[DFT (r2SCAN)] AgAu6Cr (P4/mmm): site moments (Cr) = 3.87 μB
[DFT (r2SCAN)] AsMgO6Rh (P-31c): mean spins with what they induce (Rh) = 2 μB
[DFT (r2SCAN)] AgBaO2 (Cmcm): plasma frequency = 3.19 eV, rms Fermi velocity = 6.70 ×10⁵ m/s, resistivity times mean free path = 32.3 ×10⁻¹⁶ Ω m², lowest plasma frequency = 0.23 eV, highest plasma frequency = 5.52 eV, resistivity times mean free path along best axis = 10.8 ×10⁻¹⁶ Ω m²
[r2SCAN+U] Na2Co(SeO4)2·2H2O (P-1): electrons per atom (filled shells, O 2p) = 5.0, band centre from the valence band top (filled shells, O 2p) = -3.17 eV
[r2SCAN+rVV10] BaRhSb2 (Cmcm): states at Fermi level with spin-orbit coupling = 0.44 per eV per atom
[DFT (r2SCAN)] InSc2Si (P2_1/m): bulk modulus = 82 GPa
[r2SCAN+rVV10] C8H16Cl2CuHg2N8 (P-1): quadrupole coupling size (Cl) = 10.8 MHz, highest NQR line (Cl) = 5.61 MHz
[DFT (r2SCAN)] Cs2F10H4Ir (P2_1/c): formation energy = -2.1 eV per atom
[r2SCAN+SOC] CrNbO6Ta (P4_2nm): orbital moments (spins along c, Cr) = -0.033 μB, orbital moments (spins along c, Ta) = -0.020 μB, orbital moments (spins along c, Nb) = -0.026 μB, orbital moments (spins along [110], Cr) = -0.029 μB, orbital moments (spins along [110], Ta) = -0.014 μB, orbital moments (spins along [110], Nb) = -0.028 μB
[DFT (r2SCAN)] Ag2BaO7Ta2 (I4/mmm): hole mass (in the ab plane) = 2.4 m_e, hole mass (along c) = 1.9 m_e
[DFT (r2SCAN)] AsPb3Zr5 (P6_3/mcm): bulk modulus = 109 GPa
[DFT (r2SCAN)] BaGe3Ir (I4mm): mean Bader basin volume (Ba) = 23.8 Å³, mean Bader basin volume (Ir) = 23.9 Å³, mean Bader basin volume (Ge) = 19.6 Å³
[DFT (r2SCAN)] MgNi4Sn6 (I-42m): elastic constant (C11) = 130 GPa, elastic constant (C12) = 82.4 GPa, elastic constant (C13) = 61.1 GPa, elastic constant (C33) = 164 GPa, elastic constant (C44) = 34.3 GPa, elastic constant (C66) = 24.6 GPa
[DFT (r2SCAN)] In2PdPr (I4mm): reflectance (450 nm) = 53 %, reflectance (550 nm) = 55 %, reflectance (633 nm) = 55 %, reflectance (650 nm) = 55 %
[r2SCAN+rVV10] Cr2Na2Te6V (C2/m): states at Fermi level with spin-orbit coupling = 0.27 per eV per atom
[DFT (r2SCAN)] BNbNi (C2/m): nearest neighbours (B–B) = 1.83 Å, nearest neighbours (Ni–B) = 2.15 Å, nearest neighbours (Nb–B) = 2.39 Å